Calculated properties

reaction Ni(tmeda)Cl* → NiCl* + tmeda* on Ni/Si-terminated NiSi(111), tmeda: tetramethylethylenediamine by rev-vdW-DF2 → nickel-nitrogen distance in the activated complex (bond being broken) 3.28 Å, modulus of the imaginary harmonic frequency of the transition structure on a rigid slab 56 1/cm, net Bader charge of the adsorbate at the transition state -0.75 e, ZPE difference between transition state and initial state -0.07 eV